First-principles data

With r²SCAN ΔSCF on r²SCAN+rVV10 geometries, we obtain for a surface O atom (bonded to H and Si, and to Ta of the adsorbate; donating an H bond to O; level with the adsorbate-free surface's top heavy atom) beside intact adsorbed Ta(OMe)5 on SiO2(101) (α-cristobalite, single SiOH: 4.9 nm⁻²) (coverage 0.61 per nm²) (remark: its lab check passed, but had no case like this) an O 1s BE (vs. E_vac of the adsorbate-free surface, one-point calibration to experiment) of 538.97 eV, an O 1s CLS relative to the substrate component of 1.00 eV, an O 1s core-level shift excluding final-state screening, relative to the same line of the substrate of 0.89 eV and a final-state component of the O 1s CLS (referenced to the substrate line) of 0.11 eV.
With PBEsol ΔSCF on r²SCAN geometries, we obtain for an O atom (bonded to 1 Ti at 1.98 Å and 2 Hf at 2.12 Å; 2.4 Å from the defect's centre; 1.9 Å into the monoclinic HfO2(010) from the electrode's outer plane) at an O vacancy (4.1 Å into the monoclinic HfO2(010) from the electrode's outer plane) in a stack of monoclinic HfO2(010) between TiN(001) electrodes with 7.5 more O per nm² (remark: atoms' shifts narrowly missed their lab check; one small model of the interface; includes a wider rearrangement of the stack; atoms move off their sites; the defect has rebonded away from its first site; a lower structure may be missing; the oxide's binding energies are probably too high) an O 1s core-electron binding energy (CEBE) from the Fermi level, with one-line calibration to experiment of 530.50 eV.
Calculations on an O atom (in C4H13HfN2O; bonded to H and Hf, and to Zr of the surface) of the adsorbed product of the step O-Hf(NMe2)3* + H2O → O-Hf(NMe2)2(OH)* + HNMe2 (earlier: Hf(NMe2)4 binds at O-H and loses NMe2 as HNMe2) on hydroxylated monoclinic ZrO2(001), with 7.5 bridging OH per nm² (coverage 0.93 per nm²) with r²SCAN ΔSCF on r²SCAN+rVV10 geometries (remark: its lab check passed, but had no case like this; the product may have lower forms) yield an O 1s BE (vs. E_vac of the adsorbate-free surface, one-point calibration to experiment) of 536.72 eV, an O 1s CLS relative to the substrate component of 1.70 eV, an O 1s core-level shift excluding final-state screening, relative to the same line of the substrate of 0.47 eV and a final-state component of the O 1s CLS (referenced to the substrate line) of 1.23 eV.
Calculations on an O atom (in C2H3O2; bonded to C; accepting an H bond from O) of reacted acetic acid (split into C2H3O2 (on Al) and H (on O)) on bare amorphous Al2O3 substrate (coverage 0.90 per nm²) with PBEsol ΔSCF on r²SCAN+rVV10 geometries (remark: one small patch, and a learned potential made the glass; other products may be lower) yield an O 1s BE (vs. E_vac of the adsorbate-free surface, one-point calibration to experiment) of 537.63 eV and an O 1s CLS relative to the substrate component of 0.75 eV.
With HSE06 ΔSCF on r²SCAN+rVV10 geometries, we obtain for a surface O atom (bonded to H and 2 Hf, and to Hf of the adsorbate; 0.2 Å above the adsorbate-free surface's top heavy atom) beside the adsorbed product of the step O-HfCl3* + H2O → O-HfCl2(OH)* + HCl (earlier: HfCl4 binds at O-H and loses Cl as HCl) on hydroxylated monoclinic HfO2(001), with 7.6 bridging OH per nm² (coverage 0.95 per nm²) (remark: its lab check passed, but had no case like this; the product may have lower forms) an O 1s BE (vs. E_vac of the adsorbate-free surface, one-point calibration to experiment) of 537.31 eV and an O 1s CLS relative to the substrate component of 2.00 eV.
Calculations on a surface O atom (bonded to 3 Zn, and to Zn of the adsorbate; level with the adsorbate-free surface's top heavy atom) beside the adsorbed product of the step O-H* + ZnMe2 → O-ZnMe* + CH4 on ZnO(0001) (wurtzite, hydroxylated, 5.6 bridging OH/nm²) (coverage 0.92 per nm²) with r²SCAN ΔSCF on r²SCAN+rVV10 geometries (remark: its lab check passed, but had no case like this; the slab has an unscreened polarization field; the slab's own field lowers the top's lines by roughly 0.2 eV against the substrate's; the product may have lower forms) yield an O 1s BE (vs. E_vac of the adsorbate-free surface, one-point calibration to experiment) of 532.71 eV, an O 1s CLS relative to the substrate component of -0.56 eV and an O 1s core-level shift excluding final-state screening, relative to the same line of the substrate of -0.51 eV.
With HSE06 ΔSCF on r²SCAN+rVV10 geometries, we obtain for a surface O atom (bonded to H and 3 La; donating an H bond to F; 0.2 Å below the adsorbate-free surface's top heavy atom) beside reacted ClF3 (split into ClF2 (on La) and F (on La)) on La2O3(0001) (hexagonal, hydroxylated, 10.0 OH/nm²) (coverage 0.83 per nm²) (remark: its lab check passed, but had no case like this; one of several forms of this termination; the surface is metastable, as it has a lower form; other products may be lower; a little less sure, as it converged slowly) an O 1s BE (vs. E_vac of the adsorbate-free surface, one-point calibration to experiment) of 533.77 eV.
Calculations on an O atom (bonded to N) of intact adsorbed N2O on bare anatase TiO2(101) (coverage 0.86 per nm²) with PBEsol ΔSCF on r²SCAN+rVV10 geometries (remark: less sure, as electrons probably drifted into a level that the hole pulls down) yield an O 1s BE (vs. E_vac of the adsorbate-free surface, one-point calibration to experiment) of 540.68 eV and an O 1s CLS relative to the substrate component of 5.01 eV.